At the GGA-PBEsol level, the band of the Si-N stretch of NH2 bonded to Si (3 modes per cell) at the reacting site before the step N-H* + Hf(NEtMe)4 → N-Hf(NEtMe)3* + HNEtMe on α-cristobalite SiO₂(101) at a coverage of 4.9 NH₂ nm⁻² (computational cell 1.6 nm² in area) (remark: not checked against measurements; one of several forms of this termination; rough, from few k-points) shows a sum of the two in-plane components of the infrared intensity per cell of 75 km/mol.